indium gallium zinc oxide [P2/m], Si_Ga–Oᵢ pair, Ga and Zn ordered in rows, charge +1, on the O site with 1 Ga at 1.94 Å and 3 In at 2.21 to 2.23 Å, atom: Zn with 5 O at 1.94 to 2.41 Å, 3.1 Å from the defect / HSE06 ΔSCF on r2SCAN geometries (remark: such values missed their lab check, which had only other elements) / ΔBE(Zn 2p) vs. defect-free bulk 0.52 eV